First-principles data

When Y2Al3 in Immm is calculated with r2SCAN, the 4d-projected local density of states at the Fermi level per eV per yttrium atom is 0.85 and the 3p-projected local density of states at the Fermi level per eV per aluminum atom is 0.32. When K3BiO4 in P-1, no. 2 is calculated with r2SCAN, the EFG V_zz (Bi) is -18.4 ×10²¹ V/m², the η_Q(Bi) is 0.84, the magnitude of C_Q(Bi) is 188 MHz and the highest nuclear quadrupole resonance frequency of bismuth is 29.4 MHz. When CuTi4N3 in P6_3/mmc, no. 194 is calculated with r2SCAN, the position of the reflectivity dip is 700 nm and the reflectance at the dip minimum is 56 %. When RhPd2Pt2 in C2/m, no. 12 is calculated with r2SCAN, the C46 is -3.0 GPa. We ran r2SCAN on Na4BiSc3S8 in R-3m and found that its formation enthalpy is -1.72 eV/atom. We ran r2SCAN on KCrS2 in R-3m and found that its mean atomic spin moment of chromium including its induced spin density is 3 μ_B. We ran r²SCAN+rVV10 on Tl3RhO3 in P21/m and found that its number of electrons in occupied 2p states per O atom is 4.9 and its O 2p-band center vs. E_F (occupied states) is -4.11 eV. When Tl2ScNpS4 in P2/m, no. 10 is calculated with r²SCAN+rVV10, the NN Sc–S separation is 2.61 Å, the NN Np–S separation is 2.77 Å and the NN Tl–S separation is 3.14 Å. When Rh2SiSb in Pmn2_1, no. 31 is calculated with r2SCAN, the product of resistivity and electron mean free path along the least favourable axis is 46.0 ×10⁻¹⁶ Ω m². When SrMgCu in Immm, no. 71 is calculated with r2SCAN, the mean Bader basin volume V_Bader of Sr is 23.2 Å3, the mean Bader basin volume V_Bader of Mg is 20.4 Å3 and the mean Bader basin volume V_Bader of Cu is 36.6 Å3. We ran r²SCAN+U on ZnMnF4 in P2_1/c, no. 14 and found that its DOS effective mass m_d* of the conduction band is 0.50 m0, its effective density of states in the conduction band at 300 K is 8.8e+18 cm⁻³, its ΔE to next CB (same spin) is 1.36 eV, its m_h* is 19 m0, its valence band DOS mass is 18 m0 and its effective density of states at the valence band edge at 300 K is 1.9e+21 cm⁻³. When Ti4NSe5 in C2/m, no. 12 is calculated with r2SCAN, the ħω_p (intraband, unscreened) is 2.31 eV, the unscreened plasma energy (minimum over polarisation directions) is 0.94 eV, the lowest plasmon energy is 20.38 eV, the absorptance averaged over the solar spectrum in the opaque limit is 56 %, the T_vis of a 10 nm film is 39 % and the spectral width of the indefinite-permittivity range is 0.18 eV.